Relaxed structures from a DFT study of As on Si's site at the C core of the Frank partial of vacancy type in SiC (P63mc)

They can include metastable forms and reference structures, such as a clean host or a free molecule. Learned potentials proposed many of the starting structures, and made any amorphous part.

The defect in the dipole's cell (AsC360Si359, charge +1), relaxed in r2SCAN:
720
Lattice="15.9459 -19.0004 0.0069 16.0182 19.0004 0.1043 0 0 12.3107" pbc="T T T"
Si 19.473 -8.435 0.049
C 21.252 -8.998 0.052
C 14.197 -6.488 0.051
C 19.481 -6.548 0.072
Si 15.985 -5.93 0.069
Si 21.237 -5.867 0.075
C 16.032 -4.06 0.106
C 21.254 -4.001 0.095
C 10.713 -3.71 0.072
Si 17.798 -3.438 0.111
Si 12.558 -3.336 0.107
C 8.989 2.863 0.12
Si 21.249 3.99 0.148
C 10.689 5.604 0.117
Si 7.117 5.747 0.067
C 16.011 5.93 0.124
C 21.276 5.852 0.107
Si 12.459 6.375 0.12
Si 17.771 6.571 0.116
C 7.126 7.652 0.065
C 12.468 8.253 0.097
C 17.768 8.464 0.091
Si 10.66 8.681 0.087
Si 15.991 9.078 0.091
C 10.663 10.562 0.065
C 17.875 -1.565 0.152
C 12.694 -1.511 0.188
Si 10.986 -0.868 0.241
Si 16.137 -0.935 0.163
Si 21.36 -0.914 0.152
C 16.128 0.93 0.195
Si 14.394 1.551 0.21
Si 19.542 1.551 0.224
C 14.295 3.41 0.164
C 19.493 3.422 0.157
Si 10.736 3.748 0.155
Si 16.034 4.057 0.154
C 11.045 0.918 0.295
C 21.278 0.916 0.305
Si 9.226 1.026 0.399
Si 6.346 0.242 1.23
C 4.488 -0.354 1.344
C 25.257 0.461 1.345
C 8 -3.316 1.407
C 2.625 -2.9 1.443
Si 4.448 -2.301 1.421
Si 0.782 0.326 1.424
C 16.779 -16.752 1.467
C 18.615 -14.2 1.519
C 13.231 -14.036 1.499
Si 15.029 -13.487 1.512
Si 20.403 -13.517 1.547
C 15.041 -11.569 1.542
C 9.73 -11.097 1.518
Si 13.286 -10.822 1.536
C 7.945 -8.385 1.501
Si 11.516 -8.148 1.539
C 6.165 -5.672 1.476
Si 7.969 -5.225 1.464
Si 24.229 -1.104 1.539
C 30.889 -0.306 1.535
Si 27.183 0.532 1.477
C 6.346 2.285 1.478
Si 2.658 2.881 1.469
C 20.4 -11.59 1.574
Si 18.607 -10.996 1.561
C 18.598 -9.097 1.581
C 13.266 -8.929 1.555
C 23.924 -8.749 1.601
Si 16.83 -8.457 1.577
Si 22.118 -8.307 1.596
C 16.845 -6.568 1.604
C 22.118 -6.439 1.611
C 11.521 -6.265 1.557
Si 18.612 -5.938 1.614
Si 13.343 -5.833 1.592
Si 23.866 -5.712 1.601
C 18.648 -4.065 1.643
C 13.4 -3.983 1.64
C 23.845 -3.892 1.598
Si 20.398 -3.405 1.643
Si 9.821 -3.009 1.613
Si 25.497 -2.977 1.592
C 29.109 -2.933 1.565
C 27.364 2.522 1.561
Si 29.184 3.027 1.574
Si 8.038 3.309 1.632
Si 23.877 3.8 1.577
C 8.028 5.216 1.618
C 23.932 5.648 1.588
Si 25.753 6.004 1.601
Si 9.777 6.098 1.647
Si 20.415 6.508 1.644
C 9.797 7.98 1.629
Si 7.982 8.373 1.606
C 15.123 8.423 1.635
C 20.417 8.392 1.622
Si 23.994 8.722 1.608
Si 13.329 8.941 1.631
Si 18.654 9.076 1.625
C 13.319 10.841 1.608
C 18.641 10.977 1.606
Si 11.51 11.298 1.602
Si 22.202 11.414 1.602
Si 16.856 11.633 1.604
C 11.496 13.213 1.589
C 16.84 13.556 1.582
Si 13.215 14.088 1.58
Si 18.635 14.174 1.576
Si 14.967 16.756 1.553
Si 15.187 -3.418 1.651
C 15.28 -1.554 1.699
C 20.492 -1.544 1.684
Si 13.555 -0.915 1.726
Si 18.734 -0.937 1.695
Si 16.962 1.562 1.733
C 11.68 3.321 1.706
C 16.897 3.438 1.697
C 22.093 3.36 1.691
Si 13.412 3.99 1.698
Si 18.643 4.055 1.692
C 13.372 5.841 1.664
C 18.641 5.932 1.659
Si 15.126 6.536 1.659
C 9.95 -1.179 1.806
C 13.57 0.926 1.758
C 18.698 0.927 1.753
Si 11.832 1.508 1.81
Si 22.168 1.514 1.883
C 8.764 -0.068 2.044
C 7.281 -0.557 2.607
Si 24.478 1.275 2.831
Si 7.177 -2.505 2.897
Si 3.557 0.31 2.916
C 14.038 -16.691 3.003
Si 15.869 -16.096 3.012
C 15.911 -14.172 3.046
Si 12.381 -13.297 3.043
Si 8.849 -7.85 3.039
C 8.833 -5.948 3.018
Si 5.309 -4.948 3.006
C 5.344 -3.001 2.966
C 1.714 -0.323 2.952
C 28.057 -0.269 3.039
C 3.582 2.239 2.998
Si 5.399 2.911 3.026
Si 17.71 -13.555 3.061
C 17.716 -11.637 3.093
C 12.383 -11.382 3.07
Si 15.942 -10.969 3.087
Si 21.264 -10.886 3.121
Si 10.637 -10.569 3.06
C 15.935 -9.074 3.109
C 21.252 -8.998 3.129
C 10.6 -8.676 3.07
Si 14.179 -8.366 3.101
Si 19.473 -8.435 3.126
Si 24.798 -8.042 3.141
C 14.197 -6.488 3.128
C 19.481 -6.548 3.15
C 24.8 -6.171 3.138
Si 15.984 -5.93 3.147
Si 10.664 -5.572 3.095
Si 26.52 -5.269 3.134
C 10.71 -3.707 3.146
Si 22.992 -3.317 3.136
C 26.493 -3.339 3.128
Si 28.156 -2.334 3.099
C 23.156 -1.421 3.11
Si 29.955 0.357 3.071
C 24.698 3.094 3.094
Si 26.542 3.326 3.111
C 5.381 4.87 3.079
C 26.6 5.249 3.135
Si 7.117 5.747 3.144
Si 23.074 6.329 3.139
C 7.126 7.652 3.142
C 23.077 8.206 3.145
C 10.663 10.562 3.143
C 21.304 10.848 3.143
C 15.974 10.982 3.147
Si 14.173 11.552 3.142
Si 19.537 11.586 3.141
C 14.147 13.494 3.122
C 19.528 13.508 3.119
Si 15.925 14.188 3.117
C 15.901 16.118 3.095
Si 17.721 16.752 3.083
Si 21.236 -5.867 3.153
C 16.032 -4.06 3.184
C 21.254 -4.001 3.173
Si 17.797 -3.438 3.189
Si 12.553 -3.336 3.182
C 17.875 -1.565 3.229
Si 16.136 -0.935 3.24
Si 21.36 -0.914 3.229
C 8.988 2.864 3.197
C 14.295 3.41 3.242
C 19.493 3.422 3.235
Si 10.736 3.747 3.232
Si 21.249 3.99 3.225
Si 16.034 4.057 3.232
C 10.689 5.604 3.195
C 16.011 5.93 3.202
C 21.276 5.852 3.184
Si 12.459 6.375 3.198
Si 17.771 6.571 3.194
C 12.468 8.253 3.175
C 17.768 8.464 3.169
Si 10.66 8.681 3.165
Si 21.321 8.955 3.156
Si 15.991 9.078 3.169
C 12.692 -1.511 3.266
Si 10.984 -0.869 3.315
C 16.128 0.93 3.273
Si 14.393 1.551 3.287
Si 19.542 1.551 3.302
C 11.044 0.918 3.373
C 21.278 0.916 3.383
Si 9.225 1.027 3.473
Si 6.349 0.24 4.293
C 4.489 -0.355 4.42
C 25.257 0.461 4.423
C 16.779 -16.752 4.545
Si 7.969 -5.226 4.536
C 8 -3.317 4.479
C 2.625 -2.9 4.52
Si 4.448 -2.302 4.487
Si 0.781 0.326 4.5
Si 2.658 2.881 4.545
C 18.615 -14.2 4.596
C 13.231 -14.036 4.577
Si 15.029 -13.487 4.589
Si 20.404 -13.518 4.624
C 15.041 -11.569 4.62
C 9.73 -11.097 4.595
Si 18.607 -10.996 4.639
Si 13.286 -10.822 4.613
C 13.266 -8.929 4.632
C 7.945 -8.384 4.578
Si 11.516 -8.148 4.615
C 11.52 -6.264 4.634
C 6.165 -5.673 4.553
C 29.108 -2.933 4.643
Si 24.229 -1.104 4.616
C 30.889 -0.306 4.613
Si 27.183 0.532 4.555
C 6.346 2.284 4.555
C 27.364 2.522 4.639
Si 14.967 16.756 4.63
C 20.401 -11.59 4.652
C 18.598 -9.097 4.659
C 23.924 -8.749 4.678
Si 16.83 -8.457 4.655
Si 22.118 -8.307 4.674
C 16.845 -6.568 4.682
C 22.118 -6.439 4.688
Si 18.612 -5.938 4.692
Si 13.343 -5.833 4.669
Si 23.866 -5.712 4.678
C 18.648 -4.065 4.721
C 13.399 -3.983 4.716
C 23.845 -3.892 4.675
Si 15.186 -3.418 4.728
Si 20.398 -3.405 4.72
Si 9.821 -3.009 4.684
Si 25.497 -2.977 4.67
Si 29.184 3.027 4.651
Si 8.038 3.31 4.708
Si 23.877 3.8 4.655
C 8.028 5.216 4.696
C 23.932 5.648 4.666
C 13.372 5.841 4.741
C 18.641 5.932 4.736
Si 25.753 6.004 4.678
Si 9.777 6.098 4.724
Si 15.126 6.536 4.737
Si 20.415 6.508 4.721
C 9.797 7.98 4.706
Si 7.982 8.373 4.683
C 15.123 8.423 4.712
C 20.417 8.392 4.699
Si 23.994 8.722 4.685
Si 13.329 8.941 4.709
Si 18.654 9.076 4.703
C 13.319 10.841 4.685
C 18.641 10.977 4.683
Si 11.51 11.297 4.679
Si 22.202 11.413 4.678
Si 16.856 11.633 4.681
C 11.496 13.213 4.666
C 16.84 13.556 4.66
Si 13.215 14.087 4.658
Si 18.635 14.173 4.651
C 15.279 -1.554 4.777
C 20.492 -1.544 4.762
Si 13.554 -0.915 4.803
Si 18.734 -0.937 4.772
C 13.57 0.926 4.836
C 18.698 0.927 4.83
Si 16.962 1.562 4.811
C 11.68 3.321 4.784
C 16.897 3.438 4.774
C 22.093 3.36 4.768
Si 13.413 3.991 4.775
Si 18.643 4.055 4.769
C 9.949 -1.179 4.885
Si 11.832 1.508 4.886
Si 22.168 1.514 4.961
C 8.764 -0.066 5.122
C 7.279 -0.554 5.683
Si 7.168 -2.497 5.944
Si 24.478 1.275 5.909
C 5.344 -3.001 6.042
C 1.714 -0.324 6.029
Si 3.555 0.31 5.988
C 14.038 -16.691 6.081
Si 15.869 -16.096 6.089
C 15.911 -14.172 6.124
Si 17.71 -13.555 6.139
Si 12.381 -13.297 6.121
C 12.383 -11.382 6.148
Si 10.638 -10.57 6.137
C 10.601 -8.676 6.148
Si 8.849 -7.854 6.116
C 8.834 -5.948 6.093
Si 5.309 -4.951 6.08
C 28.058 -0.269 6.116
Si 29.956 0.357 6.149
C 3.582 2.238 6.075
Si 5.398 2.912 6.099
C 17.716 -11.637 6.171
Si 15.942 -10.969 6.164
Si 21.264 -10.886 6.199
C 15.935 -9.074 6.186
C 21.252 -8.999 6.207
Si 14.18 -8.366 6.178
Si 19.473 -8.435 6.204
Si 24.798 -8.042 6.218
C 14.197 -6.488 6.206
C 19.481 -6.548 6.228
C 24.8 -6.171 6.216
Si 15.985 -5.93 6.224
Si 21.236 -5.867 6.23
Si 10.667 -5.575 6.172
Si 26.521 -5.269 6.212
C 10.711 -3.708 6.22
Si 22.992 -3.317 6.214
C 26.493 -3.339 6.205
Si 28.156 -2.333 6.177
C 23.156 -1.421 6.188
C 24.698 3.094 6.172
Si 26.542 3.326 6.188
C 5.382 4.869 6.157
C 26.6 5.249 6.212
Si 7.117 5.746 6.221
Si 23.074 6.329 6.216
C 7.126 7.652 6.22
C 23.077 8.206 6.223
C 17.768 8.464 6.246
Si 10.66 8.681 6.242
Si 21.321 8.954 6.233
Si 15.991 9.078 6.246
C 10.663 10.562 6.22
C 21.303 10.848 6.22
C 15.974 10.982 6.224
Si 14.173 11.552 6.22
Si 19.536 11.584 6.218
C 14.147 13.494 6.2
C 19.528 13.508 6.196
Si 15.925 14.187 6.194
C 15.901 16.118 6.172
Si 17.719 16.753 6.157
C 16.032 -4.06 6.261
C 21.254 -4.001 6.25
Si 17.797 -3.438 6.266
Si 12.557 -3.336 6.258
C 17.875 -1.565 6.307
C 12.692 -1.511 6.344
Si 16.137 -0.935 6.317
Si 21.36 -0.914 6.307
C 8.988 2.864 6.275
C 14.295 3.41 6.319
C 19.493 3.422 6.313
Si 10.737 3.749 6.31
Si 21.249 3.99 6.303
Si 16.034 4.057 6.31
C 10.689 5.604 6.272
C 16.011 5.93 6.279
C 21.276 5.852 6.262
Si 12.459 6.375 6.275
Si 17.771 6.571 6.271
C 12.468 8.253 6.253
Si 10.985 -0.868 6.39
C 16.128 0.93 6.35
Si 14.394 1.551 6.364
Si 19.542 1.551 6.379
C 11.045 0.918 6.452
C 21.278 0.916 6.461
Si 9.229 1.03 6.546
Si 6.335 0.252 7.349
C 8.017 -3.327 7.528
Si 4.434 -2.297 7.547
C 4.489 -0.356 7.496
C 25.257 0.461 7.5
C 16.779 -16.752 7.623
C 6.165 -5.674 7.63
Si 7.973 -5.254 7.615
C 2.624 -2.902 7.598
Si 0.782 0.326 7.578
Si 27.183 0.532 7.633
C 6.345 2.281 7.633
Si 2.658 2.88 7.622
C 18.615 -14.201 7.674
C 13.231 -14.036 7.655
Si 15.029 -13.487 7.667
Si 20.403 -13.518 7.702
C 15.041 -11.569 7.697
C 20.401 -11.59 7.729
C 9.731 -11.097 7.673
Si 18.607 -10.997 7.717
Si 13.286 -10.822 7.691
C 18.598 -9.098 7.736
C 13.266 -8.929 7.71
Si 16.83 -8.457 7.732
C 7.945 -8.385 7.655
Si 11.516 -8.149 7.693
C 11.521 -6.265 7.712
Si 13.344 -5.833 7.747
Si 25.497 -2.977 7.747
C 29.109 -2.933 7.721
Si 24.229 -1.104 7.694
C 30.89 -0.305 7.691
C 27.364 2.522 7.717
Si 29.184 3.027 7.729
Si 23.877 3.8 7.732
C 23.932 5.648 7.743
C 11.496 13.213 7.744
C 16.84 13.556 7.737
Si 13.215 14.088 7.735
Si 18.633 14.171 7.728
Si 14.967 16.756 7.708
C 23.924 -8.749 7.756
Si 22.118 -8.307 7.751
C 16.845 -6.568 7.76
C 22.118 -6.439 7.766
Si 18.612 -5.938 7.77
Si 23.866 -5.712 7.756
C 18.648 -4.065 7.799
C 13.4 -3.983 7.794
C 23.845 -3.892 7.753
Si 15.187 -3.418 7.806
Si 20.398 -3.405 7.798
Si 9.849 -3.009 7.761
C 20.492 -1.544 7.84
Si 8.041 3.31 7.788
C 22.093 3.36 7.846
Si 18.643 4.055 7.847
C 8.028 5.216 7.774
C 13.372 5.841 7.819
C 18.641 5.932 7.814
Si 25.753 6.003 7.756
Si 9.778 6.098 7.802
Si 15.126 6.536 7.814
Si 20.415 6.507 7.799
C 9.797 7.98 7.784
Si 7.982 8.373 7.761
C 15.123 8.423 7.79
C 20.417 8.392 7.776
Si 23.994 8.72 7.763
Si 13.329 8.941 7.787
Si 18.654 9.075 7.78
C 13.319 10.841 7.763
C 18.64 10.976 7.761
Si 11.51 11.298 7.757
Si 22.201 11.406 7.756
Si 16.855 11.632 7.759
C 15.28 -1.554 7.854
Si 13.556 -0.914 7.88
Si 18.734 -0.937 7.85
C 13.571 0.926 7.913
C 18.698 0.927 7.908
Si 16.962 1.562 7.888
C 11.681 3.322 7.861
C 16.897 3.438 7.852
Si 13.413 3.991 7.853
C 9.948 -1.179 7.967
Si 11.835 1.51 7.964
Si 22.168 1.514 8.038
C 8.772 -0.059 8.204
C 7.293 -0.495 8.759
Si 24.478 1.275 8.986
C 5.309 -3.017 9.119
As 7.185 -2.496 9.059
C 1.716 -0.323 9.107
Si 3.556 0.311 9.072
C 14.038 -16.691 9.158
Si 15.869 -16.096 9.167
C 15.911 -14.172 9.201
Si 17.71 -13.555 9.217
Si 12.381 -13.297 9.198
C 17.716 -11.637 9.248
C 12.383 -11.383 9.225
Si 15.942 -10.969 9.242
Si 10.638 -10.571 9.215
C 10.601 -8.676 9.226
Si 8.85 -7.858 9.195
C 8.835 -5.951 9.174
Si 5.305 -4.982 9.162
C 28.058 -0.269 9.194
Si 29.956 0.357 9.227
C 3.583 2.238 9.153
Si 5.397 2.911 9.181
C 24.698 3.094 9.25
C 5.382 4.868 9.234
Si 17.72 16.754 9.238
Si 21.264 -10.886 9.277
C 15.935 -9.074 9.264
C 21.252 -8.998 9.285
Si 14.18 -8.367 9.256
Si 19.473 -8.435 9.282
Si 24.798 -8.042 9.296
C 14.197 -6.488 9.283
C 19.481 -6.548 9.305
C 24.8 -6.171 9.294
Si 15.985 -5.93 9.302
Si 21.237 -5.867 9.308
Si 10.668 -5.577 9.251
Si 26.521 -5.269 9.29
C 16.032 -4.06 9.339
C 21.254 -4.001 9.328
C 10.712 -3.709 9.302
Si 17.798 -3.438 9.344
Si 12.559 -3.336 9.338
Si 22.992 -3.317 9.291
C 26.493 -3.339 9.283
Si 28.156 -2.333 9.255
C 23.156 -1.421 9.265
Si 26.542 3.326 9.266
C 26.601 5.249 9.29
C 10.689 5.605 9.35
Si 7.117 5.747 9.299
C 21.276 5.852 9.34
Si 23.074 6.329 9.294
Si 17.771 6.57 9.349
C 7.126 7.652 9.297
C 23.077 8.206 9.301
C 12.468 8.253 9.33
C 17.768 8.464 9.324
Si 10.66 8.681 9.32
Si 21.32 8.952 9.311
Si 15.991 9.078 9.324
C 10.663 10.562 9.298
C 21.303 10.847 9.298
C 15.974 10.982 9.302
Si 14.173 11.552 9.298
Si 19.533 11.58 9.296
C 14.147 13.494 9.277
C 19.524 13.507 9.274
Si 15.926 14.188 9.273
C 15.902 16.118 9.25
C 17.875 -1.565 9.384
C 12.695 -1.511 9.421
Si 16.137 -0.935 9.395
Si 21.36 -0.914 9.385
C 16.128 0.93 9.428
Si 14.394 1.551 9.442
C 8.99 2.866 9.354
C 14.295 3.41 9.397
C 19.493 3.422 9.39
Si 10.738 3.75 9.388
Si 21.249 3.99 9.38
Si 16.034 4.057 9.387
C 16.011 5.93 9.357
Si 12.459 6.376 9.353
Si 10.99 -0.866 9.473
C 11.05 0.92 9.529
C 21.278 0.916 9.538
Si 19.542 1.551 9.457
Si 9.237 1.034 9.637
Si 6.341 0.265 10.482
C 4.491 -0.351 10.577
C 25.257 0.461 10.578
C 16.779 -16.752 10.7
C 13.231 -14.037 10.732
Si 15.029 -13.487 10.745
C 7.945 -8.385 10.734
C 6.164 -5.676 10.71
Si 7.971 -5.256 10.699
C 8.013 -3.332 10.683
C 2.626 -2.9 10.675
Si 4.439 -2.293 10.672
Si 0.782 0.327 10.657
Si 27.183 0.532 10.71
C 6.345 2.286 10.712
Si 2.658 2.881 10.701
C 18.615 -14.2 10.752
Si 20.403 -13.518 10.78
C 15.041 -11.569 10.775
C 20.401 -11.59 10.806
C 9.731 -11.097 10.751
Si 18.607 -10.996 10.794
Si 13.286 -10.822 10.769
C 18.598 -9.097 10.814
C 13.266 -8.929 10.787
C 23.924 -8.749 10.834
Si 16.83 -8.457 10.81
Si 22.118 -8.307 10.829
Si 11.516 -8.149 10.772
C 16.845 -6.568 10.837
C 22.118 -6.439 10.844
C 11.521 -6.265 10.79
Si 18.612 -5.938 10.847
Si 13.344 -5.833 10.825
Si 23.866 -5.712 10.834
C 23.845 -3.892 10.831
Si 25.497 -2.977 10.825
C 29.109 -2.933 10.798
Si 24.229 -1.104 10.772
C 30.89 -0.305 10.768
C 27.364 2.522 10.794
Si 29.184 3.027 10.807
Si 23.877 3.8 10.81
C 23.932 5.648 10.821
Si 25.753 6.003 10.834
Si 7.982 8.373 10.839
Si 23.994 8.72 10.841
C 13.319 10.841 10.841
C 18.641 10.976 10.84
Si 11.51 11.298 10.835
Si 22.2 11.406 10.836
Si 16.855 11.632 10.837
C 11.496 13.213 10.822
C 16.841 13.557 10.815
Si 13.215 14.088 10.813
Si 18.634 14.172 10.811
Si 14.968 16.756 10.786
C 18.648 -4.065 10.876
C 13.4 -3.983 10.873
Si 15.188 -3.418 10.884
Si 20.398 -3.405 10.876
Si 9.848 -3.008 10.852
C 15.28 -1.554 10.932
C 20.492 -1.544 10.917
Si 18.734 -0.937 10.928
Si 8.041 3.312 10.867
C 11.681 3.321 10.94
C 16.897 3.438 10.93
C 22.093 3.36 10.924
Si 13.413 3.991 10.931
Si 18.643 4.055 10.925
C 8.028 5.217 10.852
C 13.372 5.841 10.897
C 18.641 5.932 10.892
Si 9.778 6.098 10.88
Si 15.126 6.536 10.892
Si 20.415 6.507 10.877
C 9.797 7.98 10.862
C 15.123 8.423 10.868
C 20.417 8.392 10.855
Si 13.329 8.941 10.865
Si 18.654 9.075 10.859
C 9.954 -1.179 11.038
Si 13.556 -0.914 10.959
C 13.572 0.926 10.992
C 18.698 0.927 10.986
Si 11.835 1.509 11.044
Si 16.962 1.562 10.966
Si 22.168 1.514 11.116
C 8.768 -0.068 11.278
C 7.285 -0.559 11.836
Si 24.478 1.275 12.064
C 14.038 -16.691 12.236
Si 15.869 -16.096 12.245
Si 5.309 -4.95 12.244
C 5.345 -2.999 12.201
Si 7.172 -2.496 12.161
C 1.714 -0.323 12.185
Si 3.555 0.313 12.154
C 3.582 2.239 12.231
C 15.911 -14.172 12.279
Si 17.71 -13.555 12.294
Si 12.381 -13.297 12.276
C 17.716 -11.637 12.326
C 12.383 -11.382 12.303
Si 15.942 -10.969 12.32
Si 10.638 -10.57 12.293
C 15.935 -9.074 12.342
C 10.601 -8.676 12.304
Si 14.18 -8.367 12.334
Si 8.849 -7.855 12.274
C 8.835 -5.949 12.254
Si 10.667 -5.575 12.329
Si 28.156 -2.333 12.332
C 23.156 -1.421 12.343
C 28.058 -0.269 12.272
Si 29.956 0.357 12.304
Si 5.398 2.913 12.262
C 24.698 3.094 12.327
Si 26.542 3.326 12.344
C 5.381 4.87 12.312
C 15.901 16.118 12.327
Si 17.72 16.753 12.319
Si 21.264 -10.886 12.354
Si 24.798 -8.042 12.374
C 24.8 -6.171 12.371
Si 26.521 -5.269 12.367
Si 22.992 -3.317 12.369
C 26.493 -3.339 12.361
C 26.6 5.249 12.368
Si 23.074 6.329 12.372
C 23.077 8.206 12.379
Si 21.32 8.954 12.39
C 21.303 10.847 12.377
C 15.974 10.982 12.38
Si 14.173 11.552 12.375
Si 19.536 11.585 12.375
C 14.147 13.494 12.355
C 19.528 13.508 12.352
Si 15.925 14.188 12.351
